LDA+U predicts that Ti2GeO6(001) (space group P4_2/mnm, tetragonal) (8.8 Å film) has a conduction band minimum below the vacuum level of 4.7 eV.
vdW-DF-C09 predicts that MgBiS2Br(100) (space group C2/m, monoclinic) (6.3 Å film) has a conduction band minimum below the vacuum level of 4.0 eV.
LDA+SOC predicts that an ultrathin sheet of boron monoselenide (BSe) (space group P-3m1, trigonal) (1 layer) has a conduction band minimum below the vacuum level of 3.1 eV.
r²SCAN predicts that Cs2AgAuCl2Br4(100) (space group I4/mmm, tetragonal) (15.1 Å film) has a conduction band minimum below the vacuum level of 5.3 eV.
HISS predicts that the (010) surface of manganese gallium oxide (MnGa2O4) (space group C2/m, monoclinic) (6.0 Å film) (remark: not the ground state) has a conduction band minimum below the vacuum level of 3.0 eV.
WC gives a (010)-oriented film of Cu2SiS3 (about 11 Å thick (on the ordered crystal's own axes)) a conduction band minimum below the vacuum level of 4.3 eV.
HSE12 gives ordered RbCl0.8I0.2(110) (space group C2/m, monoclinic) (13.4 Å film) a conduction band minimum below the vacuum level of 1.2 eV.
r²SCAN predicts that SrAuBiSe3(110) (space group P2_1/m, monoclinic) (10.8 Å film) has a conduction band minimum below the vacuum level of 4.0 eV.
r²SCAN gives Cu2CdGeS3Te(010) (space group Cm, monoclinic) (11.9 Å film) a conduction band minimum below the vacuum level of 4.4 eV.
PBEsol predicts that InAl2NAs2(11-20) (space group P3m1, trigonal) (9.6 Å film) has a conduction band minimum below the vacuum level of 4.6 eV.
PBEsol predicts that the (10-10) surface of Ra2SrPo3 (space group P-3m1) (8.7 Å film) has a conduction band minimum below the vacuum level of 3.2 eV.
HSE06 predicts that CaMg2S3(010) (space group Immm, orthorhombic) (5.4 Å film) has a conduction band minimum below the vacuum level of 1.8 eV.
vdW-DF3-opt1 gives the (001) surface of BaSe3 (space group Cmcm) (14.6 Å film) a conduction band minimum below the vacuum level of 4.0 eV.
In the lab, AgCl (Fm-3m) shows an electron affinity of 3 eV. HSE06 gives the (100) surface of silver(I) chloride (AgCl) (space group P4_2/mnm, tetragonal) (3.5 Å film) a conduction band minimum below the vacuum level of 3.0 eV.
r²SCAN+D3(BJ) gives KInSe(110) (space group Cmcm, orthorhombic) (11.8 Å film) a conduction band minimum below the vacuum level of 3.7 eV.
Experimentally, HfO2 (phase not stated) has an electron affinity of 2.5 eV. r²SCAN predicts that the (100) surface of hafnium dioxide (HfO2) (space group Pmn2_1, orthorhombic) (8.5 Å film) has a conduction band minimum below the vacuum level of 1.9 eV.
PBEsol predicts that BeZn4Se3Te2(100) (space group Imm2, orthorhombic) (4.0 Å film) has a conduction band minimum below the vacuum level of 3.3 eV.
r²SCAN predicts that Fr2TeS2(110) (space group Cmc2_1, orthorhombic) (12.8 Å film) has a conduction band minimum below the vacuum level of 1.9 eV.
r²SCAN gives a (110)-oriented film of lithium chloride (LiCl) (about 12 Å thick) a conduction band minimum below the vacuum level of 1.5 eV.
HISS+SOC predicts that an ultrathin sheet of TlCl2Br (space group Cm, monoclinic) (1 layer) (remark: doubtful) has a conduction band minimum below the vacuum level of 5.0 eV.
MS0 gives MgAg2SiS4(100) (space group I-42m, tetragonal) (13.7 Å film) a conduction band minimum below the vacuum level of 4.7 eV.
r²SCAN gives the (11-20) surface of RbHgBiBr6 (space group P312) (11.0 Å film) a conduction band minimum below the vacuum level of 3.8 eV.
PBEsol predicts that H2MnOCl2(100) (space group Pnma, orthorhombic) (13.3 Å film) has a conduction band minimum below the vacuum level of 3.7 eV.
HSE06+D3(BJ) gives a sheet of LiZnCl3 (space group Cmc21) (1 layer) a conduction band minimum below the vacuum level of 2.5 eV.